Simulation summary

r2SCAN predicts that intermetallic VAgGa (P2₁/m) has a mean Bader charge (V) of 0.66 e, a mean Bader charge (Ag) of -0.26 e and a mean Bader charge (Ga) of -0.39 e. r2SCAN gives Ti₄Cr₂C₃As₃ (C2/c) a mean Bader charge (Ti) of 1.61 e, a mean Bader charge (Cr) of 1.14 e, a mean Bader charge (C) of -1.85 e and a mean Bader charge (As) of -1.05 e.